Relaxed structures from a DFT study of interstitial C at the threading edge (a-type) dislocation in SiC (P63mc)

They can include metastable forms and reference structures, such as a clean host or a free molecule. Learned potentials proposed many of the starting structures, and made any amorphous part.

The defect in the perfect supercell (C241Si240, charge -1, net moment 1 μB), relaxed in r2SCAN:
481
Lattice="15.3883 -15.992 0 15.3883 15.992 0 0 0 10.0766" pbc="T T T"
Si 16.927 -13.328 0.004
Si 12.31 -10.666 -0.001
Si 15.39 -10.666 0.004
Si 18.475 -10.658 0.005
Si 13.849 -8 -0.001
Si 16.929 -7.998 0.001
Si 20.009 -7.993 0
Si 6.153 -5.329 -0.001
Si 9.232 -5.331 -0.001
Si 4.614 -2.662 0.004
Si 7.695 -2.664 0.002
Si 10.773 -2.666 0
Si 3.077 -0.001 0.004
Si 6.164 0.004 0.006
Si 9.24 0.001 0.001
Si 4.625 2.669 0.014
Si 7.701 2.666 0.002
Si 6.161 5.332 0.002
Si 18.462 10.664 -0.001
C 30.345 -0.248 1.556
C 13.88 -13.352 1.892
C 16.99 -13.242 1.883
C 12.311 -10.662 1.886
C 15.394 -10.653 1.893
C 18.494 -10.625 1.892
C 7.695 -7.997 1.886
C 10.772 -7.997 1.887
C 13.849 -7.994 1.888
C 16.93 -7.99 1.89
C 20.013 -7.983 1.888
C 6.158 -5.332 1.888
C 9.235 -5.332 1.888
C 12.311 -5.331 1.888
C 15.387 -5.33 1.887
C 18.463 -5.328 1.887
C 21.54 -5.328 1.883
C 24.609 -5.341 1.88
C 4.628 -2.665 1.893
C 7.703 -2.666 1.891
C 10.776 -2.666 1.888
C 13.85 -2.665 1.887
C 16.923 -2.665 1.886
C 19.996 -2.665 1.883
C 23.065 -2.668 1.879
C 26.129 -2.682 1.873
C 3.184 0.011 1.883
C 6.204 0.005 1.892
C 9.253 0 1.889
C 12.318 0 1.887
C 15.388 0 1.885
C 18.457 0.001 1.883
C 21.52 0.001 1.88
C 24.566 -0.001 1.873
C 27.566 -0.006 1.853
C 4.639 2.676 1.901
C 7.708 2.667 1.89
C 10.78 2.665 1.887
C 13.853 2.665 1.885
C 16.926 2.666 1.884
C 20 2.667 1.883
C 23.076 2.667 1.881
C 26.161 2.661 1.883
C 6.166 5.336 1.89
C 9.236 5.326 1.886
C 12.313 5.328 1.884
C 15.389 5.33 1.884
C 18.465 5.332 1.884
C 21.542 5.331 1.884
C 24.62 5.33 1.885
C 7.694 7.994 1.885
C 10.763 7.978 1.881
C 13.849 7.992 1.881
C 16.927 7.997 1.884
C 20.005 7.997 1.886
C 12.282 10.616 1.873
C 15.386 10.665 1.883
C 18.466 10.662 1.885
C 13.778 13.216 1.853
C 16.922 13.365 1.892
Si 29.01 -1.019 2.449
Si 13.85 -11.554 2.518
Si 16.964 -11.501 2.523
Si 9.233 -8.887 2.517
Si 12.311 -8.887 2.52
Si 15.389 -8.881 2.522
Si 18.478 -8.865 2.523
Si 21.546 -8.882 2.519
Si 7.695 -6.221 2.519
Si 10.772 -6.221 2.519
Si 13.849 -6.22 2.519
Si 16.926 -6.217 2.519
Si 20.005 -6.213 2.517
Si 23.076 -6.222 2.514
Si 6.161 -3.556 2.522
Si 9.237 -3.555 2.52
Si 12.312 -3.555 2.519
Si 15.387 -3.554 2.518
Si 18.461 -3.553 2.516
Si 21.535 -3.554 2.513
Si 24.602 -3.563 2.508
Si 4.679 -0.882 2.524
Si 7.72 -0.888 2.523
Si 10.783 -0.889 2.519
Si 13.852 -0.889 2.518
Si 16.923 -0.888 2.516
Si 19.992 -0.888 2.514
Si 23.052 -0.89 2.51
Si 26.084 -0.897 2.502
Si 3.096 1.786 2.532
Si 6.172 1.78 2.526
Si 9.242 1.777 2.52
Si 12.315 1.777 2.517
Si 15.389 1.777 2.516
Si 18.463 1.778 2.515
Si 21.538 1.777 2.513
Si 24.616 1.773 2.51
Si 27.706 1.757 2.516
Si 7.7 4.442 2.52
Si 10.775 4.441 2.517
Si 13.852 4.442 2.515
Si 16.927 4.444 2.515
Si 20.003 4.444 2.515
Si 23.081 4.442 2.514
Si 26.161 4.436 2.514
Si 4.629 4.451 2.525
Si 9.23 7.099 2.516
Si 12.31 7.105 2.513
Si 15.388 7.109 2.514
Si 18.465 7.11 2.515
Si 21.543 7.108 2.516
Si 10.755 9.749 2.51
Si 13.844 9.772 2.511
Si 16.924 9.777 2.514
Si 20.004 9.775 2.519
Si 12.265 12.379 2.502
Si 18.464 12.441 2.518
Si 15.375 12.455 2.516
Si 15.493 -14.026 2.655
Si 1.756 -0.893 2.655
C 0.359 0.206 2.661
C 29.165 -0.93 4.336
C 13.839 -11.52 4.41
C 16.952 -11.513 4.421
C 9.233 -8.885 4.412
C 12.306 -8.875 4.414
C 15.39 -8.875 4.416
C 18.474 -8.867 4.417
C 21.544 -8.882 4.414
C 7.697 -6.221 4.413
C 10.772 -6.217 4.413
C 13.849 -6.217 4.414
C 16.926 -6.215 4.414
C 20.004 -6.213 4.412
C 23.075 -6.222 4.409
C 6.166 -3.557 4.416
C 9.239 -3.555 4.415
C 12.313 -3.554 4.413
C 15.387 -3.553 4.412
C 18.461 -3.553 4.411
C 21.535 -3.554 4.408
C 24.605 -3.561 4.403
C 4.662 -0.886 4.421
C 7.717 -0.889 4.418
C 10.782 -0.889 4.414
C 13.852 -0.889 4.412
C 16.924 -0.889 4.41
C 19.995 -0.889 4.408
C 23.063 -0.891 4.404
C 26.126 -0.895 4.394
C 3.082 1.778 4.433
C 6.167 1.779 4.42
C 9.241 1.777 4.415
C 12.315 1.776 4.412
C 15.389 1.777 4.411
C 18.464 1.777 4.409
C 21.539 1.777 4.408
C 24.617 1.775 4.406
C 27.706 1.778 4.41
C 4.624 4.449 4.42
C 7.699 4.442 4.415
C 10.775 4.441 4.412
C 13.851 4.442 4.41
C 16.927 4.442 4.41
C 20.004 4.442 4.409
C 23.081 4.441 4.409
C 26.159 4.443 4.409
C 9.23 7.102 4.41
C 12.31 7.105 4.408
C 15.388 7.106 4.409
C 18.466 7.107 4.41
C 21.545 7.104 4.411
C 10.76 9.76 4.405
C 13.846 9.771 4.406
C 16.928 9.772 4.409
C 20.012 9.764 4.413
C 12.287 12.414 4.394
C 15.393 12.444 4.41
C 18.487 12.414 4.41
C 15.399 -14.05 4.519
C 1.688 -0.962 4.519
Si 0.032 0.018 4.663
Si 12.306 -10.652 5.037
Si 15.393 -10.655 5.038
Si 18.479 -10.643 5.046
Si 7.695 -7.998 5.036
Si 10.77 -7.993 5.037
Si 13.849 -7.994 5.038
Si 16.929 -7.992 5.039
Si 20.009 -7.988 5.039
Si 6.158 -5.332 5.038
Si 9.234 -5.331 5.038
Si 12.311 -5.331 5.037
Si 15.387 -5.33 5.037
Si 18.464 -5.329 5.036
Si 21.541 -5.329 5.034
Si 24.614 -5.335 5.029
Si 4.626 -2.665 5.038
Si 7.701 -2.665 5.04
Si 10.775 -2.666 5.038
Si 13.85 -2.666 5.037
Si 16.925 -2.665 5.035
Si 19.999 -2.665 5.033
Si 23.073 -2.667 5.029
Si 26.148 -2.671 5.02
Si 6.18 0.001 5.046
Si 9.245 0 5.04
Si 12.316 0 5.037
Si 15.389 0 5.035
Si 18.462 0 5.034
Si 21.534 -0.001 5.031
Si 24.606 -0.004 5.026
Si 27.686 -0.015 5.007
Si 4.622 2.667 5.044
Si 7.7 2.666 5.041
Si 10.776 2.666 5.037
Si 13.852 2.666 5.035
Si 16.927 2.666 5.034
Si 20.003 2.666 5.032
Si 23.082 2.664 5.03
Si 26.165 2.661 5.028
Si 6.16 5.332 5.04
Si 9.234 5.329 5.036
Si 12.312 5.331 5.034
Si 15.389 5.332 5.033
Si 18.466 5.332 5.034
Si 21.545 5.329 5.034
Si 24.622 5.328 5.034
Si 7.693 7.995 5.035
Si 10.767 7.99 5.032
Si 13.849 7.997 5.031
Si 16.927 7.998 5.033
Si 20.008 7.993 5.035
Si 12.299 10.652 5.026
Si 15.387 10.668 5.028
Si 18.473 10.653 5.036
Si 13.83 13.324 5.008
Si 13.841 -13.284 5.069
Si 16.949 -13.282 5.089
Si 3.129 -0.004 5.089
Si 16.961 13.298 5.069
C 15.383 15.989 6.838
C 13.832 -13.305 6.934
C 12.306 -10.658 6.928
C 15.39 -10.659 6.929
C 18.476 -10.655 6.935
C 7.694 -7.996 6.925
C 10.77 -7.994 6.926
C 13.849 -7.995 6.927
C 16.928 -7.994 6.928
C 20.008 -7.992 6.927
C 6.156 -5.331 6.927
C 9.233 -5.33 6.927
C 12.31 -5.331 6.926
C 15.387 -5.331 6.926
C 18.464 -5.33 6.925
C 21.541 -5.33 6.922
C 24.616 -5.334 6.918
C 4.621 -2.665 6.929
C 7.698 -2.665 6.929
C 10.774 -2.666 6.927
C 13.849 -2.666 6.925
C 16.924 -2.666 6.924
C 19.999 -2.665 6.922
C 23.074 -2.667 6.918
C 26.149 -2.671 6.91
C 6.167 0.004 6.935
C 9.242 0.001 6.928
C 12.315 0 6.925
C 15.388 0 6.924
C 18.461 0 6.922
C 21.534 0 6.919
C 24.607 -0.002 6.913
C 27.679 -0.008 6.888
C 4.628 2.671 6.934
C 7.702 2.667 6.929
C 10.777 2.665 6.925
C 13.852 2.665 6.923
C 16.927 2.665 6.922
C 20.002 2.666 6.921
C 23.078 2.666 6.919
C 26.155 2.668 6.918
C 6.162 5.333 6.928
C 9.236 5.329 6.925
C 12.313 5.329 6.922
C 15.389 5.33 6.922
C 18.466 5.33 6.922
C 21.542 5.33 6.922
C 24.619 5.331 6.923
C 7.694 7.995 6.923
C 10.769 7.99 6.92
C 13.849 7.993 6.919
C 16.927 7.995 6.922
C 20.006 7.993 6.924
C 12.302 10.651 6.913
C 15.388 10.657 6.918
C 18.467 10.656 6.928
C 13.832 13.314 6.888
C 16.938 13.301 6.934
C 16.948 -13.312 6.961
C 3.102 0.01 6.961
Si 26.156 -4.445 7.545
Si 24.616 -1.778 7.545
Si 27.695 -1.779 7.529
Si 1.515 0.874 7.529
Si 23.075 0.888 7.548
Si 26.153 0.886 7.536
Si 29.238 0.88 7.475
Si 12.308 8.88 7.548
Si 13.844 11.546 7.536
Si 15.381 14.219 7.476
Si 12.305 -12.439 7.567
Si 15.388 -12.442 7.562
Si 18.479 -12.435 7.578
Si 10.771 -9.773 7.556
Si 13.849 -9.776 7.558
Si 16.93 -9.775 7.561
Si 20.011 -9.769 7.561
Si 9.232 -7.107 7.557
Si 12.31 -7.109 7.557
Si 15.388 -7.109 7.558
Si 18.467 -7.108 7.558
Si 21.545 -7.106 7.556
Si 4.615 -4.441 7.558
Si 7.694 -4.441 7.558
Si 10.772 -4.443 7.557
Si 13.849 -4.443 7.557
Si 16.926 -4.443 7.556
Si 20.003 -4.442 7.554
Si 23.08 -4.442 7.551
Si 3.076 -1.776 7.562
Si 6.157 -1.774 7.561
Si 9.235 -1.776 7.559
Si 12.312 -1.777 7.557
Si 15.387 -1.777 7.555
Si 18.463 -1.777 7.554
Si 21.539 -1.777 7.551
Si 4.627 0.897 7.578
Si 7.702 0.89 7.562
Si 10.777 0.889 7.558
Si 13.851 0.889 7.555
Si 16.925 0.889 7.554
Si 20 0.889 7.552
Si 6.162 3.556 7.562
Si 9.237 3.554 7.558
Si 12.314 3.554 7.555
Si 15.389 3.555 7.554
Si 18.465 3.555 7.553
Si 21.542 3.554 7.552
Si 24.62 3.552 7.551
Si 7.697 6.219 7.557
Si 10.773 6.217 7.553
Si 13.85 6.219 7.552
Si 16.927 6.22 7.553
Si 20.005 6.219 7.554
Si 23.082 6.218 7.554
Si 9.232 8.883 7.552
Si 15.387 8.886 7.551
Si 18.467 8.884 7.556
Si 21.543 8.885 7.556
Si 16.924 11.546 7.567
C 21.546 -7.106 9.449
C 20.002 -4.442 9.449
C 23.078 -4.443 9.445
C 26.153 -4.45 9.44
C 15.387 -1.777 9.45
C 18.461 -1.776 9.448
C 21.535 -1.776 9.445
C 24.609 -1.779 9.44
C 27.685 -1.785 9.429
C 13.851 0.889 9.449
C 16.924 0.889 9.448
C 19.996 0.89 9.446
C 23.065 0.89 9.441
C 26.131 0.89 9.427
C 29.182 0.899 9.358
C 12.314 3.553 9.449
C 15.389 3.554 9.448
C 18.464 3.555 9.447
C 21.539 3.555 9.447
C 24.616 3.554 9.447
C 10.773 6.213 9.447
C 13.851 6.216 9.447
C 16.927 6.219 9.448
C 20.004 6.219 9.449
C 23.081 6.22 9.449
C 9.232 8.88 9.446
C 12.306 8.871 9.441
C 15.387 8.881 9.446
C 18.466 8.883 9.45
C 13.837 11.525 9.427
C 15.37 14.161 9.358
C 12.307 -12.439 9.461
C 15.388 -12.439 9.456
C 18.479 -12.435 9.466
C 10.77 -9.773 9.451
C 13.85 -9.774 9.454
C 16.931 -9.773 9.456
C 20.013 -9.768 9.454
C 9.232 -7.107 9.451
C 12.31 -7.108 9.452
C 15.388 -7.108 9.453
C 18.467 -7.107 9.452
C 4.617 -4.441 9.454
C 7.695 -4.441 9.453
C 10.772 -4.442 9.452
C 13.849 -4.443 9.451
C 16.925 -4.442 9.451
C 3.078 -1.777 9.456
C 6.158 -1.775 9.457
C 9.236 -1.776 9.454
C 12.312 -1.777 9.451
C 1.522 0.878 9.459
C 4.627 0.896 9.466
C 7.705 0.891 9.454
C 10.778 0.889 9.451
C 6.165 3.557 9.457
C 9.239 3.553 9.451
C 7.699 6.219 9.451
C 21.543 8.885 9.451
C 16.926 11.548 9.461
Si 30.702 -0.043 9.905
Si 27.67 0.001 10.04
Si 13.836 13.301 10.04
Si 13.856 -13.351 10.067
Si 7.693 -7.996 10.074
Si 10.771 -7.998 10.075
Si 12.31 -5.332 10.075
Si 15.387 -5.333 10.075
Si 18.465 -5.331 10.074
Si 21.542 -5.33 10.072
Si 24.617 -5.334 10.068
Si 13.849 -2.666 10.075
Si 16.925 -2.666 10.073
Si 20 -2.665 10.071
Si 23.075 -2.666 10.068
Si 26.15 -2.67 10.062
Si 12.314 0 10.075
Si 15.388 0 10.073
Si 18.461 0.001 10.071
Si 21.533 0.001 10.068
Si 24.603 0 10.061
Si 10.777 2.665 10.075
Si 13.852 2.666 10.073
Si 16.926 2.666 10.072
Si 20.002 2.667 10.071
Si 23.078 2.665 10.069
Si 26.157 2.661 10.07
Si 9.236 5.328 10.074
Si 12.313 5.329 10.072
Si 15.389 5.331 10.071
Si 18.465 5.332 10.072
Si 21.542 5.331 10.072
Si 24.62 5.329 10.072
Si 7.695 7.995 10.073
Si 10.769 7.989 10.069
Si 13.849 7.994 10.069
Si 16.926 7.997 10.072
Si 20.003 7.997 10.073
Si 12.302 10.647 10.062
Si 15.383 10.662 10.07
Si 16.91 13.345 10.067

The defect in the perfect supercell (C241Si240, charge +2), relaxed in r2SCAN:
481
Lattice="15.3883 -15.992 0 15.3883 15.992 0 0 0 10.0766" pbc="T T T"
Si 6.16 -5.336 0
Si 24.617 -5.336 0
Si 15.389 0 -0.001
Si 18.465 0 -0.001
Si 10.774 2.663 -0.001
Si 13.85 2.662 -0.001
Si 16.927 2.662 0
Si 20.003 2.663 -0.001
Si 12.311 5.324 0
Si 15.389 5.323 0
Si 18.466 5.324 0
Si 10.77 7.988 0
Si 13.849 7.984 0.001
Si 16.928 7.984 0.001
Si 20.007 7.988 0
Si 15.389 10.645 0.004
C 15.389 -15.475 1.511
C 13.806 -13.258 1.869
C 16.971 -13.258 1.869
C 12.293 -10.633 1.878
C 15.389 -10.639 1.881
C 18.485 -10.633 1.878
C 7.694 -7.997 1.887
C 10.766 -7.985 1.885
C 13.847 -7.984 1.884
C 16.93 -7.984 1.884
C 20.012 -7.985 1.884
C 6.157 -5.336 1.889
C 9.232 -5.327 1.887
C 12.309 -5.325 1.886
C 15.389 -5.324 1.886
C 18.468 -5.325 1.886
C 21.546 -5.327 1.887
C 24.62 -5.336 1.889
C 4.622 -2.674 1.89
C 7.696 -2.665 1.888
C 10.772 -2.663 1.887
C 13.849 -2.662 1.887
C 16.928 -2.662 1.887
C 20.005 -2.663 1.887
C 23.081 -2.665 1.888
C 26.155 -2.674 1.89
C 3.066 -0.009 1.89
C 6.16 0.002 1.885
C 9.234 0 1.887
C 12.311 0 1.887
C 15.389 0 1.887
C 18.466 0 1.887
C 21.543 0 1.887
C 24.617 0.002 1.885
C 27.711 -0.009 1.89
C 4.615 2.665 1.886
C 7.694 2.665 1.887
C 10.771 2.663 1.887
C 13.85 2.662 1.888
C 16.928 2.662 1.888
C 20.006 2.663 1.888
C 23.083 2.665 1.887
C 26.162 2.665 1.886
C 6.158 5.332 1.885
C 9.233 5.326 1.887
C 12.31 5.324 1.888
C 15.389 5.323 1.889
C 18.467 5.324 1.888
C 21.545 5.326 1.887
C 24.619 5.332 1.885
C 7.695 7.995 1.887
C 10.768 7.984 1.888
C 13.849 7.982 1.889
C 16.928 7.982 1.889
C 20.009 7.984 1.888
C 12.301 10.628 1.888
C 15.389 10.636 1.893
C 18.476 10.628 1.888
C 13.823 13.248 1.887
C 16.954 13.248 1.887
C 15.388 15.467 2.227
Si 15.389 -13.902 2.543
Si 13.824 -11.476 2.515
Si 16.953 -11.476 2.515
Si 9.232 -8.88 2.518
Si 12.302 -8.857 2.516
Si 15.389 -8.855 2.515
Si 18.475 -8.857 2.516
Si 21.545 -8.88 2.518
Si 7.699 -6.222 2.519
Si 10.771 -6.209 2.518
Si 13.849 -6.205 2.517
Si 16.928 -6.205 2.517
Si 20.006 -6.209 2.518
Si 23.078 -6.222 2.519
Si 6.171 -3.563 2.521
Si 9.238 -3.552 2.519
Si 21.539 -3.552 2.519
Si 24.607 -3.563 2.521
Si 12.312 -3.548 2.518
Si 15.389 -3.547 2.518
Si 18.465 -3.548 2.518
Si 4.65 -0.897 2.519
Si 7.705 -0.891 2.52
Si 10.776 -0.888 2.519
Si 13.851 -0.887 2.519
Si 16.927 -0.887 2.519
Si 20.002 -0.888 2.519
Si 23.072 -0.891 2.52
Si 26.127 -0.897 2.519
Si 3.09 1.786 2.528
Si 6.164 1.78 2.518
Si 9.237 1.776 2.519
Si 12.312 1.775 2.519
Si 15.389 1.775 2.519
Si 18.465 1.775 2.519
Si 21.541 1.776 2.519
Si 24.614 1.78 2.518
Si 27.688 1.786 2.528
Si 7.697 4.442 2.518
Si 10.772 4.437 2.519
Si 13.85 4.435 2.52
Si 16.928 4.435 2.52
Si 20.005 4.438 2.519
Si 23.08 4.442 2.518
Si 4.624 4.452 2.517
Si 26.153 4.452 2.517
Si 9.23 7.1 2.519
Si 12.308 7.095 2.521
Si 15.389 7.093 2.521
Si 18.469 7.095 2.521
Si 21.547 7.1 2.519
Si 13.845 9.746 2.524
Si 16.932 9.746 2.524
Si 10.758 9.75 2.522
Si 20.019 9.75 2.522
Si 12.268 12.375 2.525
Si 15.389 12.385 2.535
Si 18.509 12.375 2.525
Si 1.75 -1.077 2.639
Si 29.027 -1.077 2.639
C 15.389 -14.202 4.383
C 13.847 -11.533 4.404
C 16.93 -11.533 4.404
C 9.234 -8.883 4.412
C 12.309 -8.874 4.409
C 15.389 -8.872 4.409
C 18.468 -8.874 4.409
C 21.543 -8.883 4.412
C 7.696 -6.22 4.413
C 10.771 -6.214 4.412
C 13.849 -6.212 4.411
C 16.928 -6.212 4.411
C 20.006 -6.214 4.412
C 23.081 -6.22 4.413
C 6.159 -3.558 4.415
C 9.234 -3.553 4.413
C 12.311 -3.55 4.412
C 18.466 -3.55 4.412
C 21.543 -3.553 4.413
C 24.618 -3.558 4.415
C 15.388 -3.549 4.412
C 4.626 -0.893 4.411
C 7.697 -0.889 4.413
C 10.773 -0.888 4.413
C 13.85 -0.887 4.413
C 16.927 -0.887 4.413
C 20.004 -0.888 4.413
C 23.08 -0.889 4.413
C 26.151 -0.893 4.411
C 3.079 1.777 4.415
C 6.156 1.777 4.412
C 9.233 1.776 4.413
C 12.311 1.776 4.413
C 15.389 1.776 4.413
C 18.466 1.776 4.413
C 21.544 1.776 4.413
C 24.621 1.777 4.412
C 27.698 1.777 4.415
C 4.617 4.446 4.411
C 7.694 4.442 4.412
C 10.771 4.44 4.413
C 13.849 4.439 4.414
C 16.928 4.439 4.414
C 20.006 4.44 4.413
C 23.083 4.442 4.412
C 26.16 4.446 4.411
C 9.231 7.104 4.414
C 12.309 7.102 4.415
C 15.389 7.101 4.415
C 18.468 7.102 4.415
C 21.546 7.104 4.414
C 10.768 9.764 4.416
C 13.848 9.764 4.418
C 16.929 9.764 4.418
C 20.01 9.765 4.416
C 12.304 12.423 4.418
C 15.389 12.429 4.425
C 18.473 12.423 4.418
C 1.57 -0.912 4.47
C 29.207 -0.912 4.47
Si 13.833 -13.302 5.028
Si 16.944 -13.302 5.028
Si 12.301 -10.643 5.035
Si 15.389 -10.639 5.033
Si 18.476 -10.643 5.034
Si 7.694 -7.997 5.037
Si 10.768 -7.987 5.036
Si 13.848 -7.982 5.035
Si 16.93 -7.982 5.035
Si 20.009 -7.987 5.036
Si 6.16 -5.337 5.039
Si 9.234 -5.328 5.037
Si 12.31 -5.324 5.036
Si 15.389 -5.322 5.036
Si 18.467 -5.324 5.036
Si 21.543 -5.328 5.037
Si 24.617 -5.337 5.04
Si 4.629 -2.675 5.041
Si 7.701 -2.666 5.039
Si 10.774 -2.663 5.037
Si 13.85 -2.661 5.037
Si 16.927 -2.661 5.037
Si 20.003 -2.663 5.037
Si 23.076 -2.666 5.039
Si 26.148 -2.675 5.041
Si 0 -0.001 5.023
Si 6.171 0.002 5.039
Si 9.239 0.001 5.038
Si 12.313 0 5.037
Si 15.389 0 5.037
Si 18.464 0 5.037
Si 21.538 0.001 5.038
Si 24.607 0.002 5.039
Si 4.63 2.674 5.036
Si 7.701 2.667 5.037
Si 10.775 2.664 5.038
Si 13.85 2.662 5.038
Si 16.927 2.662 5.038
Si 20.002 2.664 5.038
Si 23.076 2.667 5.037
Si 26.147 2.674 5.036
Si 6.161 5.335 5.036
Si 9.235 5.328 5.038
Si 12.311 5.324 5.039
Si 15.389 5.322 5.039
Si 18.466 5.324 5.039
Si 21.542 5.328 5.038
Si 24.616 5.335 5.036
Si 7.695 7.995 5.037
Si 10.77 7.986 5.04
Si 13.849 7.981 5.041
Si 16.928 7.981 5.041
Si 20.007 7.986 5.04
Si 12.304 10.639 5.045
Si 15.389 10.636 5.045
Si 18.473 10.639 5.045
Si 3.118 0.008 5.054
Si 27.659 0.008 5.054
Si 13.84 13.282 5.067
Si 16.937 13.282 5.067
C 15.389 -15.982 6.916
C 13.847 -13.308 6.907
C 16.93 -13.308 6.907
C 12.308 -10.65 6.92
C 15.389 -10.65 6.919
C 18.469 -10.65 6.92
C 7.694 -7.996 6.926
C 10.77 -7.99 6.923
C 13.849 -7.988 6.922
C 16.928 -7.988 6.922
C 20.007 -7.99 6.923
C 6.156 -5.332 6.927
C 9.232 -5.328 6.925
C 12.31 -5.326 6.924
C 15.389 -5.326 6.924
C 18.467 -5.326 6.924
C 21.545 -5.328 6.925
C 24.621 -5.333 6.927
C 4.619 -2.668 6.928
C 7.695 -2.665 6.926
C 10.772 -2.664 6.925
C 13.85 -2.663 6.925
C 16.927 -2.663 6.925
C 20.005 -2.664 6.925
C 23.082 -2.665 6.926
C 26.158 -2.668 6.928
C 3.095 -0.001 6.925
C 6.159 0 6.927
C 9.235 0 6.926
C 12.311 0 6.926
C 15.389 0 6.926
C 18.466 0 6.926
C 21.543 0 6.926
C 24.618 0 6.927
C 27.682 -0.001 6.925
C 4.62 2.668 6.924
C 7.695 2.665 6.925
C 10.772 2.664 6.926
C 13.85 2.663 6.926
C 16.928 2.663 6.926
C 20.005 2.664 6.926
C 23.082 2.665 6.925
C 26.157 2.668 6.924
C 6.157 5.333 6.924
C 9.233 5.329 6.926
C 12.311 5.327 6.927
C 15.389 5.326 6.927
C 18.466 5.327 6.927
C 21.544 5.329 6.926
C 24.62 5.333 6.924
C 7.695 7.996 6.926
C 10.771 7.991 6.927
C 13.849 7.989 6.928
C 16.928 7.989 6.928
C 20.006 7.991 6.927
C 12.31 10.654 6.931
C 15.389 10.652 6.932
C 18.467 10.654 6.931
C 13.846 13.315 6.941
C 16.931 13.315 6.941
Si 12.296 -12.419 7.545
Si 15.389 -12.418 7.541
Si 18.481 -12.419 7.545
Si 1.573 0.913 7.498
Si 29.205 0.913 7.498
Si 15.389 14.195 7.535
Si 10.764 -9.762 7.553
Si 13.846 -9.758 7.551
Si 16.931 -9.758 7.551
Si 20.013 -9.761 7.553
Si 9.23 -7.103 7.556
Si 12.308 -7.099 7.555
Si 15.389 -7.098 7.554
Si 18.469 -7.099 7.555
Si 21.547 -7.103 7.556
Si 4.621 -4.451 7.559
Si 26.156 -4.451 7.559
Si 7.696 -4.443 7.558
Si 10.772 -4.439 7.556
Si 13.85 -4.437 7.556
Si 16.928 -4.437 7.556
Si 20.005 -4.439 7.556
Si 23.081 -4.443 7.558
Si 3.09 -1.784 7.557
Si 6.163 -1.778 7.558
Si 9.237 -1.776 7.557
Si 12.312 -1.775 7.557
Si 15.389 -1.775 7.557
Si 18.465 -1.775 7.557
Si 21.54 -1.776 7.557
Si 24.614 -1.778 7.558
Si 27.687 -1.784 7.557
Si 4.635 0.896 7.56
Si 7.703 0.89 7.557
Si 10.776 0.888 7.557
Si 13.851 0.887 7.557
Si 16.926 0.887 7.557
Si 20.001 0.888 7.557
Si 23.074 0.89 7.557
Si 26.142 0.896 7.561
Si 12.312 3.549 7.558
Si 15.389 3.548 7.558
Si 18.465 3.549 7.558
Si 6.165 3.56 7.556
Si 9.238 3.553 7.557
Si 21.54 3.553 7.557
Si 24.613 3.56 7.556
Si 7.699 6.22 7.556
Si 10.773 6.213 7.558
Si 13.85 6.209 7.559
Si 16.927 6.209 7.559
Si 20.004 6.213 7.558
Si 23.079 6.22 7.556
Si 9.233 8.88 7.558
Si 12.31 8.871 7.56
Si 15.389 8.868 7.561
Si 18.468 8.871 7.56
Si 21.544 8.88 7.558
Si 13.848 11.527 7.566
Si 16.93 11.527 7.566
C 12.299 -12.42 9.439
C 15.389 -12.426 9.44
C 18.478 -12.42 9.439
C 10.765 -9.763 9.447
C 13.847 -9.763 9.446
C 16.93 -9.763 9.446
C 20.012 -9.763 9.447
C 9.229 -7.104 9.45
C 12.308 -7.102 9.449
C 15.389 -7.101 9.449
C 18.469 -7.102 9.449
C 21.548 -7.104 9.45
C 1.584 0.926 9.394
C 29.193 0.926 9.394
C 4.616 -4.446 9.454
C 7.692 -4.441 9.452
C 10.77 -4.44 9.451
C 13.849 -4.439 9.45
C 16.928 -4.439 9.45
C 20.007 -4.44 9.451
C 23.085 -4.441 9.452
C 26.161 -4.446 9.454
C 3.081 -1.778 9.453
C 6.156 -1.777 9.453
C 9.233 -1.776 9.451
C 12.31 -1.776 9.451
C 15.389 -1.776 9.451
C 18.467 -1.776 9.451
C 21.544 -1.776 9.451
C 24.622 -1.777 9.453
C 27.697 -1.778 9.453
C 4.619 0.89 9.457
C 7.696 0.889 9.451
C 10.772 0.888 9.451
C 13.85 0.887 9.451
C 16.927 0.887 9.451
C 20.005 0.888 9.451
C 23.082 0.889 9.451
C 26.159 0.89 9.457
C 15.389 3.55 9.452
C 6.157 3.556 9.451
C 9.234 3.553 9.451
C 12.311 3.551 9.452
C 18.466 3.551 9.452
C 21.543 3.553 9.451
C 24.62 3.556 9.451
C 7.697 6.22 9.451
C 10.773 6.215 9.452
C 13.85 6.213 9.453
C 16.927 6.213 9.453
C 20.004 6.215 9.452
C 23.081 6.22 9.451
C 9.235 8.882 9.452
C 12.312 8.878 9.453
C 15.389 8.877 9.455
C 18.465 8.878 9.453
C 21.542 8.882 9.452
C 13.852 11.546 9.459
C 16.925 11.546 9.459
C 15.389 14.232 9.454
Si 15.389 -15.923 9.749
Si 13.833 -13.282 10.045
Si 16.945 -13.282 10.045
Si 12.301 -10.638 10.066
Si 15.389 -10.635 10.066
Si 18.476 -10.638 10.066
Si 7.694 -7.996 10.075
Si 10.768 -7.985 10.073
Si 13.848 -7.981 10.071
Si 16.929 -7.981 10.071
Si 20.009 -7.985 10.073
Si 9.234 -5.328 10.075
Si 12.311 -5.324 10.074
Si 15.389 -5.322 10.074
Si 18.467 -5.324 10.074
Si 21.543 -5.328 10.075
Si 4.629 -2.674 10.075
Si 7.7 -2.667 10.075
Si 10.774 -2.663 10.075
Si 13.85 -2.662 10.075
Si 16.927 -2.662 10.075
Si 20.003 -2.663 10.075
Si 23.077 -2.667 10.075
Si 26.148 -2.674 10.075
Si 3.092 -0.008 10.062
Si 6.167 -0.001 10.073
Si 9.238 0 10.075
Si 12.313 0 10.075
Si 21.539 0 10.075
Si 24.611 -0.001 10.073
Si 27.685 -0.008 10.063
Si 4.625 2.673 10.073
Si 7.699 2.666 10.075
Si 23.078 2.666 10.075
Si 26.152 2.673 10.073
Si 6.16 5.336 10.073
Si 9.235 5.328 10.075
Si 21.543 5.328 10.075
Si 24.617 5.336 10.073
Si 7.695 7.996 10.075
Si 12.304 10.647 10.075
Si 18.473 10.647 10.075
Si 13.834 13.317 10.067
Si 16.943 13.317 10.067
